DFT results

| Compound | System | Theory | Interatomic distance R(Zr-F) for the bond cleaved during the reaction [Å] | Zr–F Mayer BO (bond cleaved in the reaction) | Interatomic distance R(Ti-Cl) for the bond cleaved during the reaction [Å] | Ti–Cl Mayer BO (bond cleaved in the reaction) | d(Zr–Cl) for the bond formed by the reaction [Å] | Mayer bond order (MBO) of the Zr–Cl bond created during the reaction |
|---|---|---|---|---|---|---|---|---|
| reaction intermediate of ZrF4 + TiCl4 → ZrClF3 + TiCl3F (ligand exchange, gas phase) | singlet, with both the reactant and the product bonds | ωB97X-D3(BJ) | 2.08 | 0.42 | 2.26 | 0.95 | 2.81 | 0.26 |